Computed values

We ran r²SCAN+rVV10 on CoMn3Sb5 (space group P63mc) and found that its theoretical bandgap is 0.00 eV.